With rev-vdW-DF2, we obtain for solid Zr(C9H19O4Si2)2(OSiMe3)2 (C9H19O4Si2 has SMILES C[Si](C)(C)OC(=O)C=C([O-])O[Si](C)(C)C) (molecular crystal, space group C2/c, 2 formula units per primitive cell) (remark: the volume may be wrong, to judge by measurements) a ρ of 1.250 g/cc, a unit-cell length along the unique axis of 11.182 Å and a wavenumber of the lowest-lying optical phonon at the Brillouin zone center of 21 cm⁻¹.

Calculations on O vacancy in the vicinity of the a-InGaZn₄O₇/a-Al₂O₃ interface (0.7 Å into the amorphous Al2O3 from interface 1, at a site bonded to 2 Al + 1 Zn) with TASK (remark: one site in one model; a metastable level in HSE06; includes a wider rearrangement of the stack; the same calculation in HSE06 missed its lab check) yield a +1/0 CTL referenced to the VBM of amorphous InGaZn₄O₇ of 1.77 eV.

Calculations on gaseous MoF5(NH2) (name: amidopentafluoromolybdenum) with ωB97X-D3(BJ) yield a zero-point energy of 1.066 eV.

Calculations on the reaction O-H* + Ru(EtCp)(dmpd) → O-Ru(EtCp)* + Hdmpd (Ru(EtCp)(dmpd) = (2,4-dimethylpentadienyl)(ethylcyclopentadienyl)ruthenium) on amorphous HfO₂ with 6.7 OH per 100 Å² of surface (1.19 nm² cell, gas at 10 Pa) with transition-state theory on r²SCAN+rVV10 (remark: not checked against measurements; one patch of a glass that a learned potential made) yield an Arrhenius activation energy for desorption of the gaseous product at 250 °C of 1.11 eV, a log10(A_des / s⁻¹) for the gaseous product at 250 °C of 20.1 and a lg(k_des/s⁻¹) for gaseous product desorption, T = 250 °C of 9.4.

Calculations on a regular Si-Si bond near the interface of SiO2 on Si0.75Ge0.25(001) strained to Si (1.6 Å into the Si0.75Ge0.25 from interface 1, total charge +1, reaction: Si-H-Si → Si-Si + H on a nearby anion) with HSE06 + transition-state theory with a kT/h prefactor (remark: one path at one site in one model; not checked against measurements) yield a log10 of the ZPE-corrected forward rate constant in s⁻¹ at 125 °C of -4.4 and a log10 of the ZPE-corrected forward rate constant in s⁻¹ at 400 °C of 2.9.

With r²SCAN+rVV10//rev-vdW-DF2, we obtain for WCl₄ [C2/m] (remark: not checked against measurements; has imaginary modes) a formation energy per atom of -1.1 eV atom⁻¹. In experiments on WCl4 (C2/m), the formation enthalpy is -443.1 kJ/mol (298 K).

With HSE06 ΔSCF on r²SCAN+rVV10 geometries, we obtain for a C atom (in a molecule with no bond to the surface; bonded to 3 H and C; one of 2 alike) of intact adsorbed acetylacetone (enol) on α-cristobalite SiO2(101) with 4.9 single silanols per nm² (coverage 0.61 per nm²) (remark: its lab check passed, but had no case like this) a C 1s core-electron binding energy (CEBE) from the adsorbate-free substrate's vacuum level on a scale anchored to one measured line of 290.91 eV.

With HISS, we obtain for vacant Ga site near the interface of pseudomorphic Al₀.₅Ga₀.₅N on GaN(0001) (6.0 Å into the Al0.5Ga0.5N from interface 2, the N face, (000-1), of GaN against Al0.5Ga0.5N, at a site bonded to 4 N) (remark: one site in one model; a nearby site is lower; a lower state of another sort isn't counted; the same calculation in HSE06 missed its lab check) an E(-2/-3) − E_V, with E_V of GaN of 2.43 eV.

Calculations on the point defect O_{N} in β-Si₃N₄ (on the N site with 3 Si neighbours at a mean 1.73 Å, net spin 0 μB at charge +1 and 1 μB at charge 0) with HSE06 + one-dimensional multiphonon theory (remark: one charge is never the lowest (negative U); one vibration describes it poorly; from an extrapolated curve; other routes probably dominate; such values missed their lab check badly, and real capture can be far faster) yield a direct multiphonon electron capture cross-section at room temperature, charge state +1 of 1.7e-18 cm², a direct multiphonon electron capture cross-section at 150 K, charge state +1 of 2e-22 cm², a direct multiphonon electron capture cross-section at 450 K, charge state +1 of 5.3e-17 cm², a direct multiphonon rate coefficient for electron capture at room temperature into the defect with initial charge q = +1 of 2.4e-11 cm³/s and a local Arrhenius activation energy of the electron-capture cross-section σ_n at about 300 K, trap charge +1 before capture of 0.26 eV.

Calculations on a Ga atom (bonded to 4 O; to 5 O without the defect; 2.17 Å from the defect) at an O vacancy holding one H (charge +1; as H on metal; the missing O was bonded to 1 In and 2 Ga; nearest metals Ga at 1.8 Å, In at 1.9 Å, Ga at 2.2 Å, Ga at 3.6 Å and Ga at 3.7 Å) in amorphous In-Ga-Zn oxide (In:Ga:Zn = 1:2:1) with LAK on r²SCAN geometries (remark: such values missed their lab check; a learned potential made the glass; includes a lasting rearrangement of the glass) yield a ⁷¹Ga quadrupole coupling C_Q (eQV_zz/h) of -14.7 MHz.

Calculations on the elementary step CH₃O* + * → HCHO* + H* on CoSi₂(111) with Si termination with r²SCAN+rVV10//rev-vdW-DF2 (remark: the same calculation in rev-vdW-DF2 missed its lab check) yield an activation barrier relative to the adsorbed reactant of 1.03 eV.

Calculations on SiGe (F-43m) with Sn on 3.12% of the Ge sites (7.3×10²⁰ cm⁻³) (ordered alloy, periodic array of neutral dopants, at the undoped r2SCAN lattice, no spin-orbit coupling) with DFT-r2SCAN (remark: the same calculation in HSE06 missed its lab check) yield a calculated energy gap change due to doping, between the band edges of host character of -0.023 eV.

Calculations on LuNi₄P₂ [P4₂/mnm] (r2SCAN structure) with PBEsol + Boltzmann transport with a constant mean free path (remark: not checked against measurements) yield a Δρ_⊥/ρ_0 (orbital, averaged over three axes, Bλ = 100 T·nm) of 3.3 %, a Δρ_⊥/ρ_0 (orbital, averaged over three axes, Bλ = 1000 T·nm) of 66 %, an ordinary (orbital) longitudinal magnetoresistance averaged over three axes at a field–mean-free-path product of 100 T nm of 1.7 % and an ordinary (orbital) longitudinal magnetoresistance averaged over three axes at a field–mean-free-path product of 1000 T nm of 25 %.

With ωB97X-D3(BJ), we obtain for gaseous Mn(CO)5 (name: pentacarbonylmanganese) a net Hirshfeld charge on the Mn atom of -0.04 e, a minimum Hirshfeld fragment charge of one carbonyl ligand of -0.03 e, a maximum Hirshfeld ligand charge q_max(CO) of 0.02 e, a Mn Hirshfeld spin population of 0.60, a minimum Hirshfeld spin population on a single CO ligand of 0.00 and a maximum Hirshfeld spin population on a single CO ligand of 0.10.

Calculations on the Hᵢ-Te_{Si} associate in diamond cubic Si [Fd3̄m] (charge +1, C3v symmetry) with DFT-r2SCAN yield a length of the H–Si bond at the defect center in a supercell of 64 lattice sites with single-k-point sampling of 1.525 Å and a total magnetic moment (spin contribution) of 0 μ_B.

Calculations on gaseous BCl2(NH2) (name: aminodichloroborane) with ωB97M-V//ωB97X-D3(BJ) (remark: not checked against measurements) yield an adiabatic ionization energy of 10.58 eV.

Calculations on C on S's site in Ge4Se3S [P-1] (an ordered alloy, in the growth that favours it most, with chemical potentials relative to the elements of 0 eV for C and -0.6 eV for S) with r²SCAN+rVV10 with HSE06 band edges (remark: not checked against measurements) yield a defect formation energy at the valence band maximum (q = 0) of 3.54 eV, a defect formation energy at the valence band maximum (q = -1) of 3.83 eV, a defect formation energy at the valence band maximum (q = -2) of 4.07 eV and a defect formation energy E^f for a mid-gap Fermi level of 2.62 eV.

Calculations on EtSH adsorbed on chlorinated rutile TiO2(110), with 2.6 terminal Cl and 2.6 bridging Cl per nm² (coverage 0.87 per nm², intact) with ωB97M-V//r²SCAN+rVV10 (remark: not checked against measurements; depends on the slab's thickness) yield an adsorption energy, defined as E(adsorbate/surface) − E(surface) − E(free adsorbate) of -1.33 eV.

Calculations on the reaction NH2* + O* → NH* + OH* on Al-terminated γ-TiAl(110) with optB88-vdW//rev-vdW-DF2 (remark: the same calculation in rev-vdW-DF2 missed its lab check; the saddle has no imaginary mode on a rigid slab; a lower minimum lies just before the saddle) yield an energy barrier measured from the isolated adsorbed reactants of 1.04 eV.

Calculations on the elementary step Ru(cyclo[CCHCHCHCH])(ads) → Ru(ads) + cyclo[CCHCHCHCH](ads) on the Ru(101̄5) surface with rev-vdW-DF2 (remark: this method puts whole depositions too far uphill) yield a ΔE_r (each adsorbed species calculated separately) of -0.08 eV.

Calculations on Ag cluster with 5 atoms on Ta(110) (unreacted with the surface) with RPBE (remark: the same calculation in r2SCAN+rVV10 missed its lab check) yield an energy of the heaped or upright form less the flat-lying form of 1.12 eV.

Calculations on magnesium replacing aluminum at the intrinsic stacking fault on the (111) plane in Al [Fm3̄m] (relative to its site in the bulk) with RPBE on rescaled r²SCAN geometries (VASP) (remark: not checked against measurements) yield a segregation energy in a hexagonally stacked layer 1.2 Å from the fault centre of -0.021 eV and an E_seg (cubic stacking, 3.5 Å from the fault midplane) of -0.015 eV.

Calculations on the point defect Sb_{In} in InAl₇N₈ [Cm] (an ordered alloy) with r²SCAN with HSE06 band edges (remark: the host's gap may be too narrow) yield a (2+/+) level relative to the valence band maximum of 3.12 eV, a (2+/+) level's depth below the conduction band minimum of 1.41 eV, a (+/0) level relative to the valence band maximum of 3.39 eV and a donor ionization energy (+/0) of 1.14 eV.

With ωB97X-D3(BJ), we obtain for the gas-phase abstraction Mo(PhEt)2 + H → Mo(cyclo[C(CH2CH2)CHCHCHCHCH])(PhEt) + H2 (PhEt: ethylbenzene) a ΔS‡(298 K, 1 bar) relative to separated reactants on the doublet surface of -90.7 J/(mol K) and a ZPE contribution to ΔH‡ relative to the separated reactants on the doublet surface of -5.7 kJ/mol.

Calculations on CF₂O on the (111) surface of rhodium with r²SCAN+rVV10//rev-vdW-DF2 (remark: the same calculation in rev-vdW-DF2 missed its lab check; the slab's lower magnetic state isn't used) yield an energy of adsorption (negative = exothermic) of -0.88 eV and a formation energy relative to H₂O(g), CH₄(g), HF(g) and H₂(g) of 2.12 eV.

With DFT-PBEsol, we obtain for a 6-atom Cu cluster on bare bixbyite In2O3(111) (unreacted with the surface) (remark: the same calculation in r2SCAN+rVV10 missed its lab check) an energy of the heaped or upright form less the flat-lying form of -0.45 eV.

Calculations on a short-circuited Ru(0001)/wurtzite Al₀.₈₆Sc₀.₁₄N(0001)/Ru(0001) capacitor (8 cation planes thick, ordered alloy with zigzag chains of the rarer cation, hcp Ru strained to fit the film, abrupt single-domain model, at the interface that the polarization points away from) with r²SCAN+rVV10 (remark: not checked against measurements) yield an interfacial separation (outermost film cations to first electrode plane) of 2.57 Å, a rumpling of the electrode's first atomic plane of 0.13 Å, a Bader charge summed over the near half of the electrode, per interface area of 2.57 e/nm², a mean QTAIM charge of the outermost N atoms in the film of -2.01 e and a signed distance from the film's outermost cation plane to its outermost nitrogen atom (outward positive) of 0.79 Å.

With rev-vdW-DF2//r²SCAN+rVV10, we obtain for the etch step (*Ge)2(*SiH)GeH + H2O(g) → (*Ge)2(*SiH)Ge(OH) + H2(g) (H2O replacing H) on Si₀.₅Ge₀.₅(100)(2×1) with one H per dimer atom (1.22 nm² cell) (remark: not checked against measurements; one random arrangement of the alloy) an E_ads before reaction (negative = bound) of -0.22 eV, a reaction energy from the separated reactants to the separated products of -0.03 eV, a final-state energy before desorption, relative to the separated reactants of -0.10 eV and an E_des of the gaseous product of 0.07 eV.

With DFT-r2SCAN, we obtain for the point defect Si_{Zr} in baddeleyite (ZrO₂) (charge 0, atom: O with 1 Si at 1.64 Å and 2 Zr at 2.18 to 2.23 Å, 1.6 Å from the defect) a ground-state partial charge on oxygen from Bader analysis of -1.50 e and a change in O Bader charge relative to the perfect crystal of -0.20 e.

With r²SCAN+rVV10, we obtain for a free-standing (110) film of 8 cation layers cut from monoclinic (P21/c) Hf0.5Zr0.5O2 (Hf and Zr in alternate planes, with 3 × (O replaced by 2 F) on each face per 38 Å² cell) (remark: the same calculation in HSE06 missed its lab check; the k-mesh can miss a band edge) an ionisation energy from the bulk band edge (face with the higher vacuum level) of 9.89 eV and an ionisation energy from the bulk band edge (face with the lower vacuum level) of 9.72 eV.

Calculations on gas-phase dissociative attachment (e + SiCl₃(OSiH₃) → SiH₃O + SiCl₃⁻) with B2GP-PLYP-D3(BJ)//ωB97X-D3(BJ) (remark: not checked against measurements) yield a 0 K thermochemical limit for the reaction of 2.97 eV.

Calculations on CH₃NHCH₂C(ads) → CH₃NHCHC(ads) + H(ads) on the Ni(111) surface with harmonic transition-state theory on r²SCAN+rVV10//rev-vdW-DF2 (remark: the same calculation in rev-vdW-DF2 missed its lab check on barriers) yield a log10 k_fwd (s⁻¹) at 200 °C of 8.7, a log10 k_fwd (s⁻¹) at 300 °C of 9.5, a log10 k_fwd (s⁻¹) at 400 °C of 10.0 and a log10 of the reverse rate constant in s⁻¹ at 300 °C, per site at unit coverages of 5.9.